{"formula": "SrH2PbO2BrCl", "sg": "Cm", "xc": "LDA", "computed bandgap energy [eV]": 3.11}
{"formula": "Au2CuSbS4", "sg": "I-42m, tetragonal", "case": "keeping the Ag2CuSbS4 lattice", "xc": "r2SCAN+SOC", "computed bandgap energy [eV]": 0.00}
{"formula": "Ga4AlSb4As", "sg": "I-4m2, tetragonal", "xc": "AM05", "computed bandgap energy [eV]": 0.17}
{"formula": "Ti2GeSi2", "sg": "Immm, orthorhombic", "xc": "HSE06", "computed bandgap energy [eV]": 0.00}